At the HSE06 with spin–orbit coupling level, Ag2GeTe3 [Cmc21] shows an undoped Seebeck coefficient at 300 K in the density-of-states scattering model of -741 μV/K, an undoped Seebeck coefficient at 600 K in the density-of-states scattering model of -377 μV/K and an undoped Seebeck coefficient at 900 K in the density-of-states scattering model of -241 μV/K.

At the r2SCAN+rVV10 level, Ta2Sb2S7 [Imm2] shows a Ta root mean square displacement (1D RMSD) at 0 K of 0.031 angstrom, a Sb root mean square displacement (1D RMSD) at 0 K of 0.042 angstrom and a S root mean square displacement (1D RMSD) at 0 K of 0.049 angstrom.